DFT results

Crystal & Space group & Case & Theory & Remark & Mean electron effective mass [electron masses] \\
\hline
SnWO5 & I4mm & - & DFT (PBE) & doubtful & 1.36 \\
Ga5AlN6 & Cm & -1.2% uniaxial strain along [010] & DFT (PBE) & - & 0.19 \\
Al$_{2}$GaInSe$_{6}$ & Pm, #6 & shear strain of +1.5% between the [001] and [010] directions & DFT (PBEsol) & - & 0.20 \\
SnGeTi2O8 & P3 & - & GLLB-SC & doubtful & 3.81 \\
GeO$_{4}$Zr & Cmmm, #65 & - & DFT (PBE) & - & 0.36 \\
InN$_{4}$Sc$_{2}$Y & P2/m, #10 & - & DFT (PBE) & - & 0.29 \\
HgZn3S4 & P3m1 & +1.5% biaxial strain in the (0001) plane, other dimensions held & DFT (LDA) & - & 0.10 \\
α-B$_{6}$O & - & +1.6% axial strain in the [1$\bar{1}$00] direction & r2SCAN+rVV10 & - & 0.33 \\
AlBN$_{2}$ & Amm2, #38 & under 3 GPa pressure & rev-vdW-DF2 & doubtful & 0.67 \\
AlAs$_{2}$Ga$_{2}$P & Imm2, #44 & -1% (001) biaxial strain & DFT (PBE) & - & 0.08 \\
Hg2CrO4 & C2/c & - & AM05 & - & 0.70 \\
Mo$_{2}$S$_{3}$Se$_{5}$W$_{2}$ & Cm, #8 & +2% biaxial strain parallel to (100), zero out-of-plane strain & r2SCAN+D3(BJ) & - & 0.54 \\
Al$_{2}$GaIn$_{4}$P$_{7}$ & R3m, #160 & - & DFT (LDA) & - & 0.07 \\
ZrSnSi2O8 & Immm & - & DFT (PBEsol) & - & 0.36 \\
MgCdSnGeO6 & R3 & -3% biaxial strain in the (0001) plane & vdW-DF-cx & - & 0.23 \\
Ba$_{2}$O$_{6}$PbZr & Fm$\bar{3}$m, #225 & -3% biaxial strain parallel to (001), zero out-of-plane strain & DFT (PBEsol) & doubtful & 0.36 \\
ordered Mg$_{0.25}$Zn$_{0.75}$Te & P3m1, #156 & at the lattice parameters of CdZn$_{3}$Te$_{4}$ & DFT (PBEsol) & - & 0.09 \\
InO$_{3}$Sc & R3c, #161 & at the lattice parameters of ScBiO$_{3}$ & DFT (PBE) & - & 0.37 \\
Ge$_{4}$Si$_{7}$Sn & Cm, #8 & +1.5% axial strain in the [010] direction & mBJ & - & 0.31 \\
CdHgSSe & P3m1, #156 & - & r2SCAN+D3(BJ) & doubtful: the gap is so narrow that the bands may be inverted & 0.04 \\
AlLa$_{2}$O$_{6}$Sc & Fm$\bar{3}$m, #225 & - & DFT (PBE) & - & 0.65 \\
In3GaSe4 & P3m1 & - & PBE+D3(BJ) & - & 0.08 \\
InPb$_{2}$Se$_{5}$Y & Cmc2$_{1}$, #36 & - & DFT (LDA) & - & 0.25 \\
B12PbSn & P4/mmm & - & GLLB-SC & doubtful & 0.27 \\